At the GGA-PBEsol level, ThFeH3 (Cmcm) shows a mean atomic volume of 10.0 Å³ per atom.

At the r²SCAN level, LiPd2Cd (Fm-3m, no. 225) shows a ΔHf of -0.46 eV atom⁻¹.

At the r²SCAN level, CaBeF4 (I41/a) shows a ΔHf of -3.89 eV atom⁻¹.

According to r2SCAN+D4, Cl2·H2O (P2/c, no. 13) has a mean atomic volume of 15.4 Å³ per atom.

At the r2SCAN+rVV10 level, Cs2AuInI6 (I4/mmm, no. 139) shows a ΔHf of -0.95 eV atom⁻¹.

According to GGA-PBE, LiSiB3 (R-3m, no. 166) has a mean atomic volume of 11.7 Å³ per atom.

According to LDA against the same structure, ZrOS (R-3m) (compare: structure) has a LDA energy above the lower-energy polymorph in the trial report of 76 meV/atom.

At the GGA-PBE level, LaPaN2Te (I4mm, no. 107) shows a mean atomic volume of 21.2 Å³ per atom.

At the r²SCAN level, MnCoPtGe (F-43m) shows a ΔHf of -0.36 eV atom⁻¹.

According to r²SCAN, Li2Fe11Pd3N4 (Pmmm) has a highest magnetic moment on any atom of 3.04 μ_B, a spontaneous magnetization of 1.64 T, an absolute spin polarisation at the Fermi level of 61 % and a lowest energy among non-FM spin configurations, referenced to FM of 44.5 meV per magnetic atom.

At the GGA-PBEsol level, SrPd2As2 (I4/mmm, no. 139) shows a logarithmically averaged phonon energy ħω_log of 7.7 meV, a London magnetic penetration depth of the defect-free crystal of 52 nm, a superconducting coherence length in the clean limit of 341 nm, a relative width of the superconducting gap distribution on the Fermi surface of 76 % and a twice the first moment of the Eliashberg function α²F(ω) of 92 meV².

At the r²SCAN level, RaBa2Lu2UO9 (P6_3/mmc, no. 194) shows a net spin moment of 0.00 μ_B/atom.